[DFT-PBEsol] tetragonal Cs₂MgI₄ in I4/mmm, No. 139, neutral Vac_I (next to 2 Mg), 35-atom cell, μ_i = μ_i(pure element): formation energy = 3.19 eV
[DFT (r2SCAN)] Pb3O4 in P42/mbc, P substituting for O (site 2 of 2), 1 in 16: net spin moment of the cell = 0.999 μB, largest spin moment on one atom = 0.339 μB
[DFT (r2SCAN)] (001) orthorhombic HfPdAu₂ surface in Pmmn, No. 59, film thickness 15.0 Å: mean distance to the nearest neighbour = 2.819 Å, distance between the film's outermost nuclei = 13.31 Å, shortest distance between two atoms = 2.775 Å
[r²SCAN+rVV10] tetragonal ScTiSi in P4/nmm, No. 129: density of states within about 0.2 eV of the Fermi level = 0.775 states/eV per atom